Computed values

m-HfO2, P incorporated on the Hf sublattice, spin state with total moment 0 μB for defect charge +1 and 1 μB for defect charge 0, metastable form of the defect at charge +1 | HSE06 + one-dimensional multiphonon theory (remark: one charge is never the lowest (negative U); the carrier changes its orbital on the way; one vibration describes it poorly; the host also self-traps holes; such values missed their lab check badly, and real capture can be far faster) | direct multiphonon hole capture cross-section at room temperature, charge state 0: 7.4e-18 cm² | direct multiphonon hole capture cross-section at 150 K, charge state 0: 5.9e-18 cm² | direct multiphonon hole capture cross-section at 450 K, charge state 0: 1.1e-17 cm² | hole trapping coefficient at room temperature via direct multiphonon emission, trap charge state 0 prior to capture: 4.9e-11 cm³/s | Ea(σp) near 300 K, q = 0 before capture: 0.02 eV
4H-SiC (space group P63mc), interstitial Au, net spin 1 μB at charge 0 and 0 μB at charge -1, in a metastable form at charge 0 | r2SCAN + one-dimensional multiphonon theory with HSE06 coupling (remark: one charge is never the lowest (negative U); such values missed their lab check badly, and real capture can be far faster) | electron capture cross-section σn at room temperature via direct multiphonon emission, defect charge q = 0 before capture: 2.6e-15 cm²